crystal  functional  remark  standard reduction potential on the SHE scale [V]
aqueous half-reaction [RuO2F2(H2O)2] + 2 e⁻ ⇌ [RuF2(OH)4]²⁻  PBE0-D3(BJ)/SMD//B3LYP-D4 with 12 explicit outer waters  the method's mean absolute error on like measurements is 0.19 V  1.02
the aqueous half-reaction [RuF(H2O)5]³⁺ + e⁻ ⇌ [RuF(H2O)5]²⁺  PBE0-D3(BJ)/SMD//B3LYP-D4 with no outer waters and a literature proton hydration energy  the same calculation in ωB97M-V/SMD missed its lab check; the method's mean absolute error on like measurements is 0.38 V  2.26
aqueous half-reaction [SnCl3(OH)(H2O)2] + 2 e⁻ ⇌ [SnCl3(OH)]²⁻ + 2 H2O  ωB97M-V/C-PCM//B3LYP-D4 with no outer waters and a literature proton hydration energy  the same calculation in ωB97M-V/SMD missed its lab check  0.24
aqueous half-reaction [Pd(OH)2(H2O)4]²⁺ + 2 H⁺ + 2 e⁻ ⇌ [Pd(H2O)4]²⁺ + 2 H2O  DLPNO-CCSD(T)/CBS//B3LYP-D4 plus ωB97M-V/SMD solvation with no outer waters  the same calculation in ωB97M-V/SMD missed its lab check; the method's mean absolute error on like measurements is 0.29 V  1.80
aqueous one-electron redox couple [Ti(OH)3(H2O)3]⁺, H⁺/[Ti(OH)2(H2O)4]⁺  r²SCAN-D4/SMD//B3LYP-D4 with 12 explicit outer waters  the method's mean absolute error on like measurements is 0.30 V  -0.60
the aqueous half-reaction [SbF2(OH)4]⁻ + 2 H⁺ + 2 e⁻ ⇌ [SbF2(OH)2]⁻ + 2 H2O  ωB97M-V/C-PCM//B3LYP-D4 with no outer waters  the same calculation in ωB97M-V/SMD missed its lab check  0.50
half-reaction [Pd(OH)3(H2O)3]⁺(aq) + 2 e⁻ → [Pd(OH)3(H2O)]⁻(aq) + 2 H2O  ωB97M-V/C-PCM//B3LYP-D4 with no outer waters and a literature proton hydration energy  the same calculation in ωB97M-V/SMD missed its lab check  1.33
aqueous one-electron redox couple [VOF(OH)(H2O)3]⁺, H⁺/[VOF(H2O)4]⁺  r²SCAN-D4/SMD//B3LYP-D4 with 12 explicit outer waters  the method's mean absolute error on like measurements is 0.30 V  0.67